Computed values

According to r2SCAN+rVV10, hexagonal MoS$_{2}$ (0001)/orthorhombic Ca$_{2}$SnO$_{4}$ (010) has an interfacial work of separation of 0.57 J/m2, a shortest nearest-neighbor distance across the interface of 3.11 angstrom and an interface dipole Δ of 0.80 eV. According to r2SCAN+rVV10, cubic CuBr (110)/α-CaF$_{2}$ (110) has an interfacial work of separation of 0.28 J/m2, a shortest nearest-neighbor distance across the interface of 2.08 angstrom and an interface dipole Δ of 1.60 eV. According to r2SCAN+rVV10, R-3m RbPrSe2(10-14) on P-4m2 Ga2AsP(112) [zincblende (110)] has an interfacial work of separation of 0.36 J/m2, a shortest nearest-neighbor distance across the interface of 2.54 angstrom and an interface dipole Δ of -1.01 eV. According to r2SCAN+rVV10, P4/mbm YB4(001) on Im-3m Mo(100) has an interfacial work of separation of 5.65 J/m2, a shortest nearest-neighbor distance across the interface of 2.17 angstrom and a contact potential difference of 0.74 eV. According to r2SCAN+rVV10, Rh (111) on a polar orthorhombic hafnia-type ZrO$_{2}$ (100) substrate (remark: this method failed a lab check: a work of adhesion's change between two substrates) has an interfacial work of separation of 1.49 J/m2, an interfacial work of adhesion (bounded above by 2γ of the metal) of 1.49 J/m2 and a Young–Dupré contact angle of 116 deg. According to r2SCAN+rVV10, orthorhombic SnS (100)/monoclinic As$_{2}$Se$_{3}$ (010) has an interfacial work of separation of 0.35 J/m2, a shortest nearest-neighbor distance across the interface of 3.32 angstrom and an interface dipole Δ of -0.06 eV. At the r2SCAN+rVV10 level, orthorhombic VB (010)/cubic ScPdSb (110) (remark: this method failed a lab check: work of separation) shows an interfacial work of separation of 2.84 J/m2. At the r2SCAN+rVV10 level, Pna21 MgGeN2(010) on Pcca BiGaO3(001) shows an interfacial work of separation of 2.11 J/m2, a shortest nearest-neighbor distance across the interface of 1.84 angstrom and an interface dipole Δ of -0.63 eV. At the r2SCAN+rVV10 level, cubic SrTiO$_{3}$ (110)/tetragonal HgCdTe$_{2}$ (100) [zincblende (110)] shows an interfacial work of separation of 0.33 J/m2, a shortest nearest-neighbor distance across the interface of 2.26 angstrom and an interface dipole Δ of -0.09 eV. According to r2SCAN+rVV10, W (110) on a ScN (001) substrate (remark: this method failed its lab check) has an interfacial work of separation of 2.38 J/m2, an interfacial work of adhesion (bounded above by 2γ of the metal) of 2.38 J/m2 and a Young–Dupré contact angle of 113 deg. According to r2SCAN+rVV10, hexagonal YCuO$_{2}$ (11$\bar{2}$0)/tetragonal PrOI (001) has an interfacial work of separation of 0.31 J/m2, a shortest nearest-neighbor distance across the interface of 3.32 angstrom and an interface dipole Δ of 0.21 eV. At the r2SCAN+rVV10 level, Ti (0001) on a KMgF$_{3}$ (110) substrate (remark: this method failed a lab check: a work of adhesion's change between two substrates) shows an interfacial work of separation of 1.09 J/m2, an interfacial work of adhesion (bounded above by 2γ of the metal) of 1.09 J/m2 and a Young–Dupré contact angle of 123 deg.